First-principles data

r²SCAN+rVV10 predicts that Fe substituting for Sn in rock-salt SnSe (Fm-3m) (1 in 16) has a net spin moment of the cell of 4 μB and a largest spin moment on one atom of 3.385 μB.
GGA-PBEsol predicts that Zn4Al3InN4O4 (P1, No. 1) has a mean electron effective mass of 0.23 electron masses.
r²SCAN predicts that the neutral Zn interstitial (Zn_i) in barium disilicide (BaSi2) (P6/mmm, No. 191) (36-atom cell) has a density of states within about 0.4 eV of the Fermi level of 0.476 states/eV per atom.
optPBE-vdW gives UTcC2(001) (Pnma, No. 62) (11.0 Å film) (remark: doubtful: it includes the strain energy of another functional's geometry) a surface energy of 2.76 J/m².
rVV10 predicts that a Cr-on-Pt substitution (CrPt) (next to 5 Se and 1 Te) in Pt2Se3Te (C2/m, No. 12) (1 in 12) has a substitution energy of -0.09 eV.
GGA-PBEsol gives the (100) surface of BeCd4Te5 (Imm2) (8.9 Å film) a surface energy of 0.26 J/m².
MVS gives ZrNbAlC (P-3m1, No. 164) a calculated band gap of 0.00 eV.
r²SCAN gives the (001) surface of Ca3RhCu (Pmmn) (6.5 Å film) a mean distance to the nearest neighbour of 2.717 Å, a distance between the film's outermost nuclei of 4.569 Å and a shortest distance between two atoms of 2.453 Å.
HSE predicts that Ta4InSe4S4(001) (F-43m, No. 216) (10.4 Å film) has a work function of 4.70 eV.
PBEsol+DMFT gives Co2AlSi2 (P-3m1, No. 164) a largest lasting moment of a d shell in the paramagnet of 0.000 μB and a largest instantaneous moment of a d shell of 1.284 μB.
r²SCAN+D3(BJ) predicts that a P-on-N substitution (PN) (6-fold site) in wurtsalt ZnZrN2 (1 in 18) has a substitution energy of 1.33 eV.
GGA-PBEsol predicts that the (110) surface of Sc5AuAl4 (P4/mmm) (4.8 Å film) has a density of states within about 0.2 eV of the Fermi level of 0.910 states/eV per atom.